| Crystal | Case | Theory | Remark | q (E_VBM ≤ E_F ≤ E_CBM, Si0.5Ge0.5) [e] |
|---|---|---|---|---|
| a regular Si-Si bond near the interface of SiO2 on relaxed Si0.5Ge0.5(001) | 0.7 Å into the Si0.5Ge0.5 from interface 2, at a site bonded to 1 Ge + 1 O + 2 Si | hybrid DFT (HSE06) | one site in one model; shallow levels aren't counted | 0.00 |